{"compound": "amorphous HfO2 with 6.7 OH per nm²", "system": "reaction O-H* + Hf(MeCp)2Me(OMe) → O-Hf(MeCp)2Me* + MeOH (Hf(MeCp)2Me(OMe) = methoxo(methyl)bis(methylcyclopentadienyl)hafnium) at a full inhibitor layer of trimethoxy(propyl)silane (bound by Si(nPr)(OMe)3 + H* → SiC5H13O2* + CH4O; 2.5 per nm²), less one molecule per cell,, 1.19 nm² cell, gas at 10 Pa", "method": "transition-state theory on HSE06-D3(BJ)//r2SCAN+rVV10", "remark": "not checked against measurements; from a constrained structure, not a true saddle; one patch of a glass that a learned potential made; the products lie above the transition state; the separated products may be too high; with estimated vibrations", "log10 of the net rate per site in s⁻¹ at 150 °C, ignoring competing reactions": -11.9, "log10 of the net rate per site in s⁻¹ at 250 °C, ignoring competing reactions": -10.4, "log10 of the net rate per site in s⁻¹ at 350 °C, ignoring competing reactions": -9.3}
{"compound": "TiN (100), bare", "system": "MoOCl4 adsorbed on a full inhibitor layer of aniline (bound by aniline → C6H6N* + ½ H2; 4.5 per nm²), less one molecule per cell,, 1.78 nm² supercell, gas pressure 10 Pa", "method": "transition-state theory on r2SCAN+rVV10", "remark": "not checked against measurements; with estimated vibrations", "log10 of the equilibrium fractional coverage by the intact molecule at 400 °C, ignoring reactions": 0.0}
{"compound": "substitutional N on the O site in amorphous In-Ga-O (In:Ga = 1:5)", "system": "site: O, original bonds: O–Ga 1.85 Å, O–Ga 1.86 Å, O–In 2.18 Å", "method": "DFT (r2SCAN)", "remark": "a learned potential made the glass; not checked against measurements, and a related check on crystals missed; a single hole may be bound too weakly; one site in one model", "effective two-electron correlation energy (U_eff) [eV]": 0.22}
{"compound": "the reaction AlBrCl* → AlCl* + Br* on Al-terminated Al3Ti(110)", "method": "harmonic transition-state theory on optB88-vdW//rev-vdW-DF2", "remark": "the same calculation in rev-vdW-DF2 missed its lab check on barriers", "log10 of the rate constant of the forward reaction in s⁻¹ at 200 °C": 9.6, "log10 of the rate constant of the forward reaction in s⁻¹ at 300 °C": 10.1, "log10 of the rate constant of the forward reaction in s⁻¹ at 400 °C": 10.5, "log₁₀(k_−1/s⁻¹), reverse step, per site with θ = 1 for each reacting adsorbate, T = 300 °C": 12.3}
{"compound": "amorphous SiO2 with 2.1 OSiMe3 and 2.1 OH per nm²", "system": "surface Si atom (bonded to O and 3 C; 1.4 Å below the surface's top heavy atom; one of 3 alike)", "method": "r2SCAN on r2SCAN+rVV10 geometries", "remark": "one small patch, and a learned potential made the glass; the surface is metastable, as it has a lower form", "ground-state q_Bader(Si) [e]": 2.91, "atoms-in-molecules (AIM) charge on Si with the core vacancy present and its charge counted [e]": 2.19, "initial-state ΔBE(Si 2p3/2) range across like atoms (max − min) [eV]": 0.28}
{"compound": "α-aluminum(III) oxide", "system": "complex of a F-for-O substitution and a Mg-for-Al substitution (FO–MgAl), most stable geometry for each charge state", "method": "HSEsol", "remark": "not checked against measurements", "relaxation volume in charge state 0 [Å³]": 4.6, "formation energy sensitivity to equibiaxial tensile strain in the (001) plane for the defect with charge 0, ∂E_form/∂ε [meV/%]": -122, "strain derivative of the defect formation energy for uniaxial stress along [100] (tensile strain positive), charge state 0, minimum over defect orientations [meV/%]": -65, "rate of change of the formation energy with uniaxial-stress tensile strain along [100], q = 0, highest value over orientations [meV/%]": -21}
{"compound": "gaseous BCl3(NHMe2)", "system": "name: trichloro(dimethylamine)boron", "method": "binary-encounter-Bethe (BEB) theory on Hartree-Fock orbitals with an ωB97M-V threshold", "remark": "not checked against measurements", "total electron-impact ionization cross section at 100 eV [Å²]": 18.0, "total electron-impact ionization cross section at 200 eV [Å²]": 14.2, "total electron-impact ionization cross section at 500 eV [Å²]": 8.22, "total electron-impact ionization cross section at 1000 eV [Å²]": 4.96}
{"compound": "tantalum diboride (TaB2)", "space_group": "P6/mmm, No. 191", "system": "Cu diffusing by the vacancy mechanism, substitutional on the Ta site, paired with V_Ta", "method": "DFT (r2SCAN)", "remark": "not checked against measurements; the ideal crystal is unstable in this method", "binding energy of the solute–vacancy pair (positive values mean binding) [eV]": 0.17}
{"compound": "alpha-aluminium trifluoride", "space_group": "R-3c, No. 167", "system": "Cu-for-Al substitution (CuAl), using elemental reference phases for the atomic chemical potentials", "method": "rev-vdW-DF2 with HSE06 band edges", "remark": "not checked against measurements", "formation energy for EF in the middle of the band gap [eV]": 8.71, "energetically most favorable charge state, Fermi level halfway between VBM and CBM [e]": -1}
{"compound": "NiB", "space_group": "Cmcm", "system": "axes a < c < b", "method": "PBEsol + Boltzmann transport with electron-phonon scattering", "remark": "the same calculation in r2SCAN missed its lab check on Hall coefficients for a constant mean free path", "ordinary low-field Hall coefficient RH for B ∥ a at 295 K (negative for electrons) [×10⁻¹⁰ m³/C]": 1.14, "ordinary Hall coefficient for B ∥ b and ωcτ ≪ 1 at 295 K (RH < 0 for electrons) [×10⁻¹⁰ m³/C]": 3.75, "normal Hall coefficient at 295 K in a weak magnetic field parallel to c (negative for n-type conduction) [×10⁻¹⁰ m³/C]": 1.62, "direction-averaged ordinary low-field Hall coefficient RH at 295 K (negative for electrons) [×10⁻¹⁰ m³/C]": 2.17, "Hall mobility μH limited by electron-phonon scattering (T = 295 K, from orientationally averaged quantities) [cm²/(V s)]": 22}
{"compound": "Al substituting for Ni at the Σ9 (221)[1-10] symmetric tilt grain boundary in CsCl-type NiAl", "system": "substituting for Ni 2.7 Å from the boundary plane, one antisite atom per 0.74 nm²", "method": "DFT (r2SCAN)", "remark": "not checked against measurements", "segregation energy E_seg (zero: solute substituting in bulk NiAl, negative: bound) [eV]": -0.65}
{"compound": "gaseous butanethiol (BuSH)", "system": "S atom (bonded to H and C), in the isolated-molecule limit", "method": "r2SCAN on r2SCAN+rVV10 geometries", "ground-state q_Bader(S) [e]": 0.03, "atoms-in-molecules (AIM) charge on S with the core vacancy present and its charge counted [e]": 0.03}
{"compound": "gas-phase dissociation WCl5(SMe)⁻ → WCl5⁻ + SMe", "method": "ωB97M-V//ωB97X-D3(BJ)", "remark": "not checked against measurements; far from the other functionals", "ΔE of dissociation at 0 K [eV]": 1.76}
{"compound": "Si–O bond scission by HF in water for the SiH3–OSiH3 cluster model of hydrogen silsesquioxane (HSQ)", "system": "1 M etchant, 3 more waters treated explicitly, associative channel", "method": "ωB97M-V/SMD//B3LYP-D4", "remark": "this method missed its lab check", "Gibbs free energy barrier at 25 °C (largest rise from the reactants or any preceding minimum) [kJ/mol]": 52.5, "per-bond log10 TST rate (rate in s⁻¹) for 1 M etchant at T = 25 °C": 3.6, "Eyring log(k2/M⁻¹ s⁻¹) per bond at 25 °C and infinite dilution": 3.6}
{"compound": "iodine transfer from adsorbed SiBr2I2 to the Si-terminated (10-11) surface of hexagonal MoSi2 to form adsorbed SiBr2I", "method": "harmonic transition-state theory on optB88-vdW//rev-vdW-DF2", "remark": "the same calculation in rev-vdW-DF2 missed its lab check on barriers; the surface itself rearranges; no saddle, as the path falls straight to the products", "log10 of the rate constant of the forward reaction in s⁻¹ at 200 °C": 11.3, "log10 of the rate constant of the forward reaction in s⁻¹ at 300 °C": 11.6, "log10 of the rate constant of the forward reaction in s⁻¹ at 400 °C": 11.8, "log₁₀(k_−1/s⁻¹), reverse step, per site with θ = 1 for each reacting adsorbate, T = 300 °C": -0.2, "log10 of the reaction probability per incident gas molecule at 300 °C": -0.1}
{"compound": "monoclinic HfO2(001) slab supported on non-crystalline SiO2", "system": "O atom (bonded to 2 Hf at 1.93 to 1.96 Å with an angle of 121°; 5.2 Å from the defect's centre; 0.3 Å into the monoclinic HfO2 from the interface) at interstitial H (charge -1; 1.3 Å into the amorphous SiO2 from the interface) in a stack", "method": "HSE06 ΔSCF", "remark": "atoms' shifts narrowly missed their lab check; one small model of the interface", "O 1s BE shift vs. the mean BE inside defect-free m-HfO2 [eV]": -1.08}
{"compound": "In-Ga-Zn oxide (amorphous, 1:1:2 metal atomic ratio)", "system": "Zn atom (bonded to 4 O; 2.58 Å from the defect) at an O vacancy (charge +2; the missing O was bonded to 2 Ga and 1 Zn; nearest metals Zn at 1.9 Å, Ga at 2.2 Å, Zn at 2.5 Å, Zn at 2.6 Å and Ga at 2.9 Å)", "method": "DFT (r2SCAN)", "remark": "not checked against measurements; a learned potential made the glass; includes a lasting rearrangement of the glass; without the cell's charged background, about 0.2 eV higher per unit of positive charge; with the core hole its sign may differ", "initial-state chemical shift of the Zn 1s binding energy from its mean in the defect-free film [eV]": 0.21, "initial-state Zn 1s core-level binding energy shift relative to the same atom in the defect-free structure [eV]": 0.41}
{"compound": "GaEt3 adsorbed on hydroxylated bixbyite In2O3(111), with 3.4 bridging OH per nm²", "system": "coverage 0.56 per nm², reacted: split into GaC4H10 (on O) and C2H5 (on O), 1 Ga-C bond opened", "method": "RPBE-D3//r2SCAN+rVV10", "remark": "not checked against measurements; electrons probably enter the slab's conduction band, so it's sensitive to the cell and method; other products may be lower", "reactive adsorption energy relative to the gas-phase molecule (negative = exothermic) [eV]": -1.58}
{"compound": "the gas-phase dissociative ionization e⁻ + AlMe3(thf) → AlMe2(thf)⁺ + CH3 + 2 e⁻", "system": "thf: tetrahydrofuran", "method": "r2SCAN-D4//ωB97X-D3(BJ)", "remark": "not checked against measurements", "thermodynamic threshold (T = 0 K) [eV]": 7.96}
{"compound": "rutile cell of 8 TiO2 formula units with 2 Ti replaced with Ga and 1 O atom removed", "system": "most stable configuration found, (101)-oriented film pseudomorphic on SnO2, P1 symmetry", "method": "DFT (LDA)", "remark": "not checked against measurements; for one orientation of the dopants", "energy cost of straining the stress-free cell [meV per formula unit]": 112.1, "mean in-plane stress (positive for tension) [GPa]": 11.4, "in-plane film strain due to the basal lattice mismatch (positive if tensile) [%]": 3.85, "in-plane strain imposed via lattice parameter c (positive = tensile) [%]": 8.36}
{"compound": "adsorbate-free W (110) facet", "system": "Cl atom (in Cl2Mo; bonded to Mo, and to W of the surface; one of 2 alike) of reacted MoCl5 (split into Cl2Mo (on W) and 3 × Cl (on W)), coverage 0.88 × 10¹⁴ cm⁻²", "method": "r2SCAN on r2SCAN+rVV10 geometries", "remark": "other products may be lower", "ground-state q_Bader(Cl) [e]": -0.61, "atoms-in-molecules (AIM) charge on Cl with the core vacancy present and its charge counted [e]": -0.07, "screening electrons gained by the adsorbate with the core hole (Bader count, which overstates charge transfer)": 0.73}
{"compound": "O2* → 2 O* on O-precovered Ir(111) (9.7 O/nm²)", "system": "slab area 1.03 × 10⁻¹⁴ cm² per cell", "method": "RPBE//rev-vdW-DF2", "remark": "not checked against measurements; the layer rearranges into a higher form than its reference, and a lower one may exist; the search may have missed a lower arrangement of the layer", "ΔE of reaction with adsorbates at infinite separation [eV]": -0.81}
{"compound": "reaction AlH(Me-amd)* → Al(Me-amd)* + H* on Al/Co-terminated CoAl(110)", "system": "Me-amd: N,N'-dimethylacetamidinate", "method": "rev-vdW-DF2", "remark": "this method puts whole depositions too far uphill", "ΔE of reaction with adsorbates at infinite separation [eV]": -0.08}
{"compound": "fluorinated (010)-oriented beta-phase Ga2O3, fluorine areal density 11.6×10¹⁴ cm⁻²", "system": "reaction GaI2* + F* → Ga vacancy + GaFI2(g) at a top Ga atom (originally bonded to 3 F and 2 O), periodic surface cell, 1.37 nm² in area", "method": "r2SCAN+rVV10", "remark": "not checked against measurements; a state may be metastable; the surface is metastable, as it has a lower form", "desorption energy (E_des) of the etch product [eV]": 4.05}
{"compound": "free-standing (011) slab of polar orthorhombic (Pca21) ZrO2 with 8 cation layers", "system": "polar along c, added OH⁻/H⁺ ion pairs at 2 per 38 Å² cell, anion on the positive face and cation on the negative", "method": "HSE06 on r2SCAN+rVV10 geometries", "remark": "not checked against measurements; sensitive to the arrangement of H; the k-mesh can miss a band edge", "ionisation energy EI on the P+ side [eV]": 6.41, "ionization energy (IE) at the face with negative polarization charge [eV]": 5.79, "electron affinity E_vac − EC on the side with positive bound polarization charge [eV]": 1.75, "EA (negative polar face) [eV]": 1.12, "calculated band gap (counting any surface states) [eV]": 4.67}
{"compound": "non-crystalline InGaZnO4", "system": "O atom (neighbours Zn at 2.00 Å (which has 4 O), In at 2.15 Å (6 O), In at 2.16 Å (6 O), In at 2.20 Å (6 O)), defect-free, melt-quenched sample 2, broadened by 1 eV, energy scale aligned to the experimental peak of ZnO", "method": "r2SCAN with half a core hole", "remark": "not checked against measurements; a learned potential made the glass", "O K-edge absorption intensity at the top of peak 1 of 4 (as a cross section) [Mb]": 1.00, "maximum cross-section σ_max of O K-edge absorption peak 2 of 4 [Mb]": 0.84, "O K-edge absorption cross section at the 3rd of 4 peaks [Mb]": 0.87, "O K-edge absorption cross section at the 4th of 4 peaks [Mb]": 1.00}
{"compound": "a-Si3N4 with 4.3 NH2/nm² and 4.3 NH/nm²", "system": "etch step (*N)SiF3 + HCl(g) → *NH + SiClF3(g) (HCl breaking the last Si-N back bond; once the site has reacted with 2 HF), initial coordination shell of the reacting Si: 3 F at 1.58, 1.58 and 1.58 Å plus 1 N at 1.67 Å, scissile bond 1.67 Å, supercell area 1.16 nm²", "method": "r2SCAN+rVV10", "remark": "one patch of a glass that a learned potential made; one site of one small amorphous model; the surface is metastable, as it has a lower form", "calculated band gap of the thin slab before the reaction step, including surface states [eV]": 3.96}
{"compound": "[MoO3(C2H3O2)(OH)]2- + C2H4O2 = [MoO3(C2H3O2)2(H2O)]2- (aqueous)", "system": "ligand, in any protonation state: acetate", "method": "r2SCAN-D4/SMD//B3LYP-D4 with no outer waters", "remark": "not checked against measurements, and ωB97M-V/SMD's mean absolute error on binding constants is 8.1 log units", "log K at 25 °C": 2.6}
{"compound": "free-standing (001) slab of polar orthorhombic (Pca21) Hf0.5Zr0.5O2 with 6 cation layers", "system": "2 Cl in place of one O at a substitution density of 1 per 26 Å² on each surface, polar axis [001], Hf and Zr occupying alternate planes, face polarity assigned from the original cut", "method": "one-shot HSE06 on r2SCAN+rVV10 orbitals and geometries", "remark": "not checked against measurements; the film left that phase as it relaxed, and what it became depends on the search; the k-mesh can miss a band edge", "ionisation energy EI on the P+ side [eV]": 8.21, "ionization energy (IE) at the face with negative polarization charge [eV]": 8.29, "electron affinity E_vac − EC on the side with positive bound polarization charge [eV]": 3.81, "EA (negative polar face) [eV]": 3.88, "calculated band gap (counting any surface states) [eV]": 4.41}
{"compound": "dissociation of an isolated C2H3Cl molecule into CH2CCl and H⁻ upon capture of a free electron", "system": "parent molecule: chloroethylene", "method": "PBE0-D3(BJ)//ωB97X-D3(BJ)", "remark": "not checked against measurements", "thermodynamic threshold (T = 0 K) [eV]": 3.86}
{"compound": "aluminium nitride (AlN)", "system": "complex of an Y-for-Al substitution and an Al-site vacancy (YAl–VAl), total magnetic moment 1 μB for q = -2 and 0 μB for q = -3, metastable configuration at q = -2", "method": "DFT (r2SCAN)", "remark": "such values missed their lab check", "E_rel (q = -2, from the q = -3 geometry) [eV]": 0.61, "S (q = -2, from the q = -3 geometry)": 14, "effective phonon energy at charge -2, -2/-3 configuration coordinate [meV]": 34, "E_rel (q = -3, from the q = -2 geometry) [eV]": 0.72, "S (q = -3, from the q = -2 geometry)": 18, "effective phonon energy at charge -3, -2/-3 configuration coordinate [meV]": 33}
{"compound": "wurtzite GaN with 16.7% Sc on the cation sublattice", "system": "(0001) growth plane, +2% biaxial strain, one quasi-random Ga40Sc8N48 simulation cell, free of domain walls", "method": "r2SCAN+rVV10", "remark": "this method missed its lab check", "d33,f along the film normal [pm/V]": 6.26}